Relaxed structures from a DFT study of a free-standing (001) film of 6 cation layers cut from monoclinic (P21/c) ZrO2; 2×1 cell, bare, doped with 1 Ta for Zr and 1 N for O per 54 Å² cell

They can include metastable forms, forms that only their symmetry keeps from distorting, and reference structures, such as a clean host or a free molecule. Many lattices were held, and may come from another functional. Learned potentials proposed many of the starting structures, and made any amorphous part.

A film (1 N, 47 O, 1 Ta and 23 Zr atoms), relaxed in r2SCAN+rVV10:
72
Lattice="10.2594 0 0 0 5.2336 0 0 0 29.3" pbc="T T F"
O 9.236 1.489 6.984
O 6.885 4.349 7.001
O 4.018 4.385 7.03
O 1.059 4.088 7.181
Zr 8.04 0.351 8.006
Zr 5.498 3.402 7.974
Zr 0.091 2.69 8.122
Zr 2.554 4.87 8.25
O 1.63 1.487 8.626
O 6.692 1.769 8.572
O 8.99 4.003 9.122
O 3.903 3.622 9.43
O 3.86 0.953 9.559
O 9.121 1.356 9.663
O 6.367 4.126 9.73
O 1.254 3.848 9.844
Zr 2.623 2.309 10.48
Zr 7.599 2.516 10.465
Zr 10.002 5.012 10.821
Zr 4.821 5.003 10.89
O 6.368 1.175 11.318
O 1.25 1.069 11.36
O 8.439 3.932 11.783
O 3.29 3.874 11.92
O 3.698 1.294 12.164
O 8.803 1.333 12.204
O 0.57 4.146 12.6
O 5.774 4.112 12.583
Zr 2.141 0.192 13.127
Zr 7.289 0.241 13.121
Zr 4.419 2.834 13.512
Zr 9.542 2.827 13.494
O 0.859 1.549 13.998
O 5.996 1.55 13.983
O 8.013 3.949 14.445
O 2.865 3.943 14.507
O 3.275 1.287 14.763
O 8.391 1.283 14.836
O 0.147 3.682 15.292
O 5.274 3.673 15.285
Zr 1.723 2.399 15.753
Zr 6.85 2.393 15.79
Zr 4.006 5.042 16.145
Zr 9.117 4.992 16.16
O 0.381 1.111 16.686
O 5.576 1.069 16.656
O 2.431 3.937 17.106
O 7.594 3.908 17.071
O 2.852 1.363 17.357
O 7.965 1.303 17.504
O 4.863 4.186 17.938
O 10.026 4.078 17.983
Zr 1.305 0.237 18.385
Zr 6.446 0.167 18.468
Zr 8.757 2.739 18.833
Zr 3.51 2.909 18.754
O 4.914 1.421 19.42
O 10.041 1.127 19.543
N 7.201 3.82 19.683
O 2.355 4.32 19.711
O 2.243 1.63 19.855
O 7.401 1.221 20.213
O 4.529 3.684 20.736
O 9.702 3.46 20.797
Zr 3.591 0.375 21.001
Ta 6.066 2.555 21.027
Zr 0.605 1.792 21.308
Zr 8.263 4.788 21.327
O 5.225 1.156 21.991
O 2.18 0.86 22.242
O 9.5 0.81 22.264
O 7.05 3.516 22.316

A film (1 N, 47 O, 1 Ta and 23 Zr atoms), relaxed in r2SCAN+rVV10:
72
Lattice="10.2594 0 0 0 5.2336 0 0 0 29.3" pbc="T T F"
O 9.226 1.507 7
O 4.009 4.403 7.047
O 6.876 4.369 7.015
O 1.052 4.103 7.196
Zr 8.03 0.369 8.022
Zr 5.489 3.423 7.99
Zr 0.081 2.707 8.14
Zr 2.545 4.887 8.267
O 1.618 1.502 8.647
O 6.682 1.789 8.59
O 8.983 4.023 9.138
O 3.896 3.64 9.448
O 3.852 0.971 9.575
O 9.112 1.376 9.679
O 6.361 4.149 9.743
O 1.248 3.867 9.861
Zr 2.615 2.325 10.496
Zr 7.59 2.535 10.481
Zr 9.995 5.032 10.838
Zr 4.813 5.021 10.907
O 6.359 1.193 11.34
O 1.241 1.09 11.382
O 8.435 3.948 11.798
O 3.284 3.892 11.94
O 3.691 1.31 12.181
O 8.795 1.347 12.217
O 5.774 4.119 12.589
O 0.566 4.161 12.615
Zr 2.136 0.21 13.148
Zr 7.282 0.255 13.137
Zr 9.542 2.838 13.506
Zr 4.411 2.854 13.53
O 0.852 1.559 14.023
O 5.979 1.556 14.008
O 2.86 3.962 14.532
O 8.008 3.954 14.461
O 3.269 1.31 14.781
O 8.382 1.289 14.839
O 0.144 3.695 15.304
O 5.282 3.716 15.281
Zr 1.715 2.412 15.777
Zr 6.852 2.422 15.789
Zr 9.105 4.992 16.181
Zr 4.004 5.065 16.166
O 0.364 1.128 16.715
O 5.552 1.137 16.708
O 7.578 3.915 17.093
O 2.427 3.959 17.129
O 2.839 1.378 17.372
O 7.974 1.307 17.475
O 4.869 4.2 17.93
O 10.017 4.069 17.99
Zr 1.297 0.233 18.392
Zr 6.427 0.246 18.47
Zr 3.512 2.946 18.781
Zr 8.754 2.683 18.859
O 4.844 1.424 19.463
O 10.03 1.09 19.581
O 7.244 3.889 19.621
O 2.328 4.322 19.751
O 2.219 1.644 19.861
N 7.373 1.291 20.177
O 4.605 3.773 20.628
O 9.681 3.46 20.744
Zr 3.575 0.39 20.998
Ta 6.065 2.511 21.063
Zr 0.619 1.83 21.319
Zr 8.308 4.908 21.272
O 5.131 1.275 22.082
O 7.067 3.62 22.224
O 9.54 0.814 22.3
O 2.171 0.889 22.253

A film (1 N, 47 O, 1 Ta and 23 Zr atoms), relaxed in r2SCAN+rVV10:
72
Lattice="10.2594 0 0 0 5.2336 0 0 0 29.3" pbc="T T F"
O 9.223 1.481 6.996
O 6.874 4.343 7.006
O 4.006 4.379 7.038
O 1.051 4.075 7.189
Zr 8.025 0.343 8.017
Zr 5.486 3.396 7.979
Zr 0.078 2.682 8.133
Zr 2.543 4.86 8.26
O 1.611 1.474 8.644
O 6.677 1.763 8.582
O 8.981 3.999 9.129
O 3.894 3.611 9.438
O 3.847 0.944 9.567
O 9.106 1.351 9.676
O 6.359 4.125 9.73
O 1.246 3.843 9.853
Zr 2.611 2.299 10.49
Zr 7.584 2.512 10.475
Zr 9.993 5.006 10.829
Zr 4.811 4.994 10.897
O 6.358 1.165 11.327
O 1.235 1.068 11.382
O 8.437 3.923 11.786
O 3.283 3.864 11.93
O 3.688 1.28 12.172
O 8.793 1.322 12.219
O 0.568 4.13 12.603
O 5.776 4.088 12.574
Zr 2.132 0.182 13.141
Zr 7.281 0.225 13.127
Zr 4.415 2.821 13.515
Zr 9.543 2.815 13.502
O 0.844 1.526 14.03
O 5.983 1.526 13.991
O 8.011 3.934 14.443
O 2.864 3.929 14.518
O 3.265 1.278 14.769
O 8.383 1.267 14.852
O 0.154 3.689 15.291
O 5.285 3.674 15.272
Zr 1.715 2.39 15.776
Zr 6.85 2.386 15.789
Zr 3.996 5.026 16.142
Zr 9.112 4.976 16.172
O 0.348 1.134 16.741
O 5.562 1.074 16.674
O 7.656 3.824 17.066
O 2.431 3.941 17.113
O 2.852 1.352 17.355
O 7.942 1.255 17.536
O 4.889 4.161 17.911
O 10.066 4.027 17.975
Zr 1.324 0.219 18.396
Zr 6.334 0.25 18.496
Zr 8.804 2.7 18.791
Zr 3.538 2.898 18.788
N 4.921 1.463 19.518
O 9.999 1.044 19.577
O 7.292 3.89 19.594
O 2.178 1.647 19.821
O 2.384 4.335 19.755
O 7.43 1.276 20.26
O 9.715 3.434 20.714
O 4.646 3.83 20.742
Zr 3.614 0.42 20.984
Ta 6.007 2.496 21.07
Zr 0.629 1.802 21.311
Zr 8.365 4.843 21.269
O 2.215 1.006 22.248
O 5.168 1.295 22.165
O 7.135 3.592 22.197
O 9.562 0.765 22.304

A film (1 N, 47 O, 1 Ta and 23 Zr atoms), relaxed in r2SCAN+rVV10:
72
Lattice="10.2594 0 0 0 5.2336 0 0 0 29.4" pbc="T T F"
O 9.188 1.474 7.024
O 6.841 4.334 7.032
O 3.975 4.389 7.072
O 1.02 4.062 7.217
Zr 7.989 0.336 8.043
Zr 5.45 3.391 8.004
Zr 0.043 2.674 8.163
Zr 2.505 4.852 8.293
O 6.637 1.753 8.611
O 1.573 1.463 8.674
O 8.946 3.994 9.153
O 3.855 3.596 9.464
O 3.803 0.932 9.616
O 9.065 1.346 9.706
O 6.321 4.115 9.757
O 1.208 3.83 9.883
Zr 2.569 2.29 10.531
Zr 7.539 2.499 10.503
Zr 4.769 4.973 10.928
Zr 9.954 4.998 10.856
O 1.199 1.054 11.41
O 6.314 1.152 11.366
O 8.408 3.899 11.809
O 3.253 3.838 11.955
O 3.646 1.254 12.235
O 8.757 1.293 12.247
O 0.537 4.119 12.63
O 5.75 4.052 12.589
Zr 7.235 0.207 13.15
Zr 2.09 0.166 13.19
Zr 4.386 2.803 13.547
Zr 9.525 2.788 13.519
O 0.835 1.526 14.046
O 5.934 1.487 14.045
O 2.852 3.923 14.533
O 7.986 3.915 14.46
O 8.343 1.248 14.869
O 3.236 1.288 14.883
O 0.121 3.647 15.31
O 5.288 3.69 15.275
Zr 1.699 2.401 15.838
Zr 6.826 2.365 15.84
Zr 9.045 4.939 16.15
Zr 4.025 5.005 16.176
O 0.353 1.023 16.681
O 5.513 1.121 16.754
O 7.669 3.779 17.097
O 2.471 3.939 17.099
O 7.954 1.206 17.555
O 2.654 1.404 17.586
O 4.941 4.156 17.893
O 10.13 3.997 17.958
Ta 1.148 0.191 18.356
Zr 6.348 0.253 18.57
Zr 8.83 2.65 18.903
Zr 3.531 3.014 18.869
O 4.958 1.519 19.452
O 2.426 4.689 19.549
N 0.002 1.107 19.573
O 7.368 3.949 19.626
O 7.474 1.321 20.208
O 2.552 2.163 20.418
O 4.694 4.017 20.557
O 9.746 3.458 20.728
Zr 3.622 0.5 21.16
Zr 6.101 2.698 21.168
Zr 8.47 4.951 21.294
Zr 0.711 1.837 21.418
O 1.994 0.467 22.225
O 5.032 1.432 22.196
O 7.204 3.879 22.312
O 9.477 0.98 22.376

A film (1 N, 47 O, 1 Ta and 23 Zr atoms), relaxed in r2SCAN+rVV10:
72
Lattice="10.2594 0 0 0 5.2336 0 0 0 29.3" pbc="T T F"
O 9.2 1.493 6.982
O 3.985 4.404 7.026
O 6.852 4.354 6.99
O 1.028 4.085 7.175
Zr 8.001 0.356 8.002
Zr 5.461 3.411 7.961
Zr 0.054 2.694 8.121
Zr 2.517 4.873 8.248
O 1.586 1.485 8.631
O 6.651 1.775 8.567
O 8.956 4.011 9.114
O 3.866 3.619 9.42
O 3.818 0.954 9.561
O 9.078 1.362 9.663
O 6.333 4.136 9.715
O 1.218 3.851 9.841
Zr 2.583 2.309 10.48
Zr 7.554 2.52 10.46
Zr 9.963 5.014 10.816
Zr 4.784 5 10.882
O 6.328 1.175 11.318
O 1.208 1.073 11.367
O 8.411 3.924 11.772
O 3.261 3.868 11.909
O 3.66 1.285 12.17
O 8.767 1.32 12.203
O 0.542 4.131 12.591
O 5.752 4.091 12.556
Zr 2.104 0.183 13.129
Zr 7.251 0.232 13.114
Zr 4.393 2.83 13.502
Zr 9.52 2.81 13.486
O 0.813 1.512 14.019
O 5.959 1.534 13.989
O 7.99 3.937 14.426
O 2.837 3.933 14.484
O 3.242 1.29 14.785
O 8.357 1.273 14.832
O 5.267 3.7 15.248
O 0.117 3.658 15.289
Zr 1.699 2.386 15.766
Zr 6.826 2.4 15.784
Zr 3.971 5.019 16.138
Zr 9.085 4.981 16.14
O 0.343 1.088 16.737
O 5.502 1.123 16.676
O 2.46 3.878 17.049
O 7.624 3.882 17.055
O 2.72 1.299 17.417
O 7.918 1.301 17.477
O 4.883 4.167 17.89
O 10.099 4.085 17.968
Ta 1.155 0.315 18.454
Zr 6.354 0.261 18.454
Zr 3.47 2.942 18.742
Zr 8.789 2.714 18.834
O 4.852 1.428 19.391
N 10.022 1.074 19.55
O 7.246 3.929 19.582
O 2.204 4.391 19.566
O 2.217 1.7 19.867
O 7.357 1.302 20.139
O 4.412 3.791 20.6
O 9.652 3.476 20.705
Zr 3.543 0.412 21.01
Zr 5.996 2.626 21.116
Zr 8.344 4.954 21.236
Zr 0.58 1.846 21.326
O 5.002 1.243 22.069
O 2.042 0.739 22.207
O 7.091 3.835 22.242
O 9.426 0.941 22.318

A film (1 N, 47 O, 1 Ta and 23 Zr atoms), relaxed in r2SCAN+rVV10:
72
Lattice="10.2594 0 0 0 5.2336 0 0 0 29.3" pbc="T T F"
O 9.248 1.517 7.02
O 6.898 4.378 7.032
O 4.03 4.418 7.065
O 1.074 4.107 7.216
Zr 8.05 0.379 8.04
Zr 5.51 3.432 8.006
Zr 0.099 2.716 8.162
Zr 2.564 4.896 8.285
O 6.701 1.798 8.606
O 1.631 1.508 8.675
O 9.003 4.034 9.155
O 3.913 3.647 9.463
O 3.867 0.98 9.595
O 9.128 1.386 9.7
O 6.379 4.158 9.758
O 1.267 3.88 9.883
Zr 2.633 2.336 10.519
Zr 7.605 2.544 10.5
Zr 4.828 5.027 10.923
Zr 10.015 5.044 10.858
O 1.255 1.109 11.415
O 6.376 1.2 11.354
O 8.46 3.956 11.811
O 3.305 3.897 11.957
O 3.709 1.314 12.201
O 8.812 1.355 12.241
O 5.8 4.119 12.598
O 0.588 4.169 12.638
Zr 7.302 0.256 13.149
Zr 2.149 0.228 13.176
Zr 9.565 2.845 13.528
Zr 4.439 2.853 13.541
O 6.01 1.558 14.023
O 0.854 1.551 14.07
O 2.885 3.959 14.539
O 8.031 3.973 14.469
O 3.291 1.317 14.803
O 8.412 1.309 14.871
O 0.157 3.706 15.33
O 5.306 3.702 15.295
Zr 6.868 2.427 15.808
Zr 1.763 2.459 15.814
Zr 4.004 5.045 16.18
Zr 9.146 5.031 16.186
O 5.589 1.113 16.718
O 0.413 1.154 16.823
O 7.685 3.896 17.096
N 2.406 4.022 17.199
O 2.865 1.36 17.395
O 7.988 1.309 17.509
O 4.957 4.148 17.941
O 10.101 4.14 18.021
Ta 1.428 0.191 18.337
Zr 6.421 0.246 18.468
Zr 8.859 2.721 18.805
Zr 3.495 2.992 18.796
O 4.91 1.409 19.446
O 10.106 1.067 19.505
O 7.317 3.886 19.61
O 2.245 1.568 19.761
O 2.194 4.324 19.781
O 7.462 1.255 20.158
O 9.716 3.422 20.7
O 4.482 3.764 20.664
Zr 3.657 0.418 21.029
Zr 6.083 2.583 21.127
Zr 0.686 1.823 21.258
Zr 8.402 4.889 21.257
O 5.162 1.164 22.09
O 2.23 1.007 22.237
O 9.609 0.835 22.26
O 7.183 3.775 22.28

A film (1 N, 47 O, 1 Ta and 23 Zr atoms), relaxed in r2SCAN+rVV10:
72
Lattice="10.2594 0 0 0 5.2336 0 0 0 29.3" pbc="T T F"
O 9.229 1.506 7.02
O 4.025 4.44 7.042
O 6.882 4.406 7.006
O 1.091 4.086 7.195
Zr 8.012 0.392 8.049
Zr 5.504 3.454 7.989
Zr 0.091 2.712 8.136
Zr 2.566 4.903 8.265
O 6.697 1.842 8.603
O 1.603 1.491 8.67
O 9.003 4.041 9.118
O 3.912 3.669 9.449
O 3.868 1.008 9.564
O 9.109 1.396 9.715
O 6.383 4.219 9.72
O 1.254 3.869 9.864
Zr 2.64 2.349 10.504
Zr 7.603 2.606 10.502
Zr 10.043 5.059 10.789
Zr 4.832 5.068 10.912
O 6.385 1.246 11.322
O 1.275 1.078 11.378
O 8.463 4.09 11.766
O 3.28 3.935 11.932
O 3.703 1.346 12.176
O 8.801 1.586 12.275
O 5.794 4.158 12.566
O 0.518 4.17 12.651
Zr 7.33 0.314 13.146
Zr 2.135 0.258 13.165
Zr 4.442 2.896 13.518
Ta 9.511 2.967 13.552
O 0.81 1.645 13.97
O 5.984 1.571 14.009
N 8.077 3.98 14.415
O 2.879 3.997 14.507
O 3.247 1.331 14.752
O 8.451 1.375 14.823
O 0.185 3.719 15.252
O 5.289 3.73 15.27
Zr 1.735 2.436 15.767
Zr 6.893 2.479 15.767
Zr 9.099 5.025 16.134
Zr 4.02 5.087 16.154
O 0.401 1.135 16.658
O 5.584 1.132 16.675
O 2.458 3.971 17.102
O 7.594 3.953 17.099
O 2.871 1.392 17.351
O 7.984 1.347 17.47
O 10.051 4.072 17.922
O 4.898 4.208 17.915
Zr 1.328 0.257 18.368
Zr 6.416 0.263 18.44
Zr 8.805 2.761 18.806
Zr 3.531 2.955 18.793
O 4.897 1.419 19.431
O 10.045 1.148 19.519
O 7.281 3.915 19.62
O 2.286 4.309 19.707
O 2.248 1.638 19.831
O 7.424 1.269 20.14
O 9.716 3.505 20.69
O 4.51 3.77 20.654
Zr 3.598 0.396 21.018
Zr 6.059 2.575 21.149
Zr 0.656 1.869 21.279
Zr 8.362 4.914 21.27
O 5.1 1.166 22.088
O 2.135 0.894 22.233
O 9.529 0.921 22.254
O 7.175 3.769 22.294

A film (1 N, 47 O, 1 Ta and 23 Zr atoms), relaxed in r2SCAN+rVV10:
72
Lattice="10.2594 0 0 0 5.2336 0 0 0 29.3" pbc="T T F"
O 9.24 1.476 7.01
O 6.884 4.344 7.021
O 4.018 4.377 7.033
O 1.063 4.074 7.189
Zr 8.041 0.341 8.028
Zr 5.49 3.393 7.981
Zr 0.097 2.683 8.141
Zr 2.556 4.862 8.257
O 1.638 1.478 8.635
O 6.687 1.759 8.583
O 8.995 3.998 9.135
O 3.901 3.62 9.433
O 3.873 0.95 9.569
O 9.116 1.354 9.7
O 6.363 4.11 9.745
O 1.262 3.841 9.85
Zr 2.63 2.299 10.492
Zr 7.579 2.504 10.471
Zr 10.006 4.993 10.835
Zr 4.83 5.007 10.905
O 6.379 1.158 11.334
O 1.237 1.071 11.361
O 8.41 3.921 11.791
O 3.341 3.845 11.93
O 3.693 1.275 12.166
O 8.753 1.25 12.278
O 0.577 4.128 12.58
O 5.814 4.184 12.643
Zr 2.118 0.196 13.143
Ta 7.317 0.208 13.189
Zr 4.417 2.814 13.519
Zr 9.499 2.861 13.527
O 6.044 1.463 13.949
O 0.859 1.54 14.007
N 7.962 4.067 14.426
O 2.872 3.945 14.492
O 3.297 1.295 14.748
O 8.4 1.358 14.822
O 5.24 3.604 15.283
O 0.163 3.699 15.276
Zr 1.722 2.395 15.756
Zr 6.883 2.446 15.794
Zr 4.01 5.036 16.144
Zr 9.093 5.001 16.131
O 5.594 1.059 16.644
O 0.37 1.135 16.683
O 2.449 3.938 17.099
O 7.605 3.894 17.105
O 2.862 1.352 17.337
O 7.967 1.306 17.483
O 10.039 4.056 17.938
O 4.898 4.163 17.907
Zr 1.317 0.23 18.367
Zr 6.404 0.225 18.447
Zr 8.805 2.727 18.806
Zr 3.518 2.927 18.786
O 4.891 1.388 19.415
O 10.035 1.111 19.533
O 7.277 3.883 19.617
O 2.28 4.283 19.703
O 2.24 1.612 19.828
O 7.414 1.235 20.146
O 4.508 3.744 20.64
O 9.708 3.47 20.695
Zr 3.587 0.365 21.012
Zr 6.052 2.547 21.144
Zr 0.646 1.834 21.285
Zr 8.357 4.885 21.269
O 5.085 1.143 22.081
O 2.126 0.853 22.231
O 9.52 0.889 22.263
O 7.163 3.744 22.29

A film (1 N, 47 O, 1 Ta and 23 Zr atoms), relaxed in r2SCAN+rVV10:
72
Lattice="10.2594 0 0 0 5.2336 0 0 0 29.3" pbc="T T F"
O 9.22 1.448 7.016
O 3.994 4.335 7.049
O 6.859 4.34 7.012
O 1.065 4.029 7.2
Zr 8.008 0.322 8.04
Zr 5.483 3.39 8.006
Zr 0.072 2.651 8.149
Zr 2.54 4.838 8.271
O 6.691 1.773 8.603
O 1.575 1.424 8.703
O 8.985 3.982 9.134
O 3.878 0.971 9.508
O 3.899 3.633 9.474
O 9.108 1.341 9.693
O 6.378 4.151 9.728
O 1.242 3.829 9.87
Zr 2.64 2.286 10.498
Zr 7.593 2.534 10.471
Zr 10.02 5.009 10.825
Zr 4.792 5.05 10.91
O 6.386 1.177 11.334
O 1.248 1.053 11.424
O 8.497 3.928 11.799
O 3.235 3.937 11.939
N 3.654 1.282 12.197
O 8.815 1.34 12.224
O 5.797 4.082 12.546
O 0.637 4.202 12.65
Ta 2.219 0.269 13.094
Zr 7.289 0.252 13.111
Zr 4.405 2.85 13.473
Zr 9.579 2.844 13.471
O 0.927 1.514 13.953
O 5.996 1.545 13.994
O 8.022 3.943 14.434
O 2.841 4.051 14.453
O 3.252 1.31 14.76
O 8.406 1.282 14.827
O 0.134 3.63 15.294
O 5.257 3.673 15.279
Zr 1.718 2.393 15.77
Zr 6.856 2.403 15.762
Zr 4.009 5.046 16.132
Zr 9.108 4.979 16.137
O 0.386 1.093 16.66
O 5.572 1.091 16.675
O 2.455 3.93 17.083
O 7.592 3.903 17.064
O 2.855 1.356 17.351
O 7.971 1.298 17.479
O 10.037 4.047 17.944
O 4.889 4.17 17.914
Zr 1.324 0.221 18.374
Zr 6.407 0.216 18.442
Zr 8.798 2.713 18.802
Zr 3.528 2.915 18.782
O 4.893 1.381 19.426
O 10.04 1.108 19.522
O 7.276 3.87 19.608
O 2.283 4.268 19.696
O 2.244 1.6 19.835
O 7.416 1.223 20.143
O 4.506 3.733 20.648
O 9.707 3.458 20.695
Zr 3.589 0.353 21.016
Zr 6.049 2.533 21.145
Zr 0.648 1.823 21.284
Zr 8.356 4.871 21.266
O 5.085 1.131 22.087
O 2.123 0.836 22.233
O 9.52 0.876 22.256
O 7.162 3.732 22.288
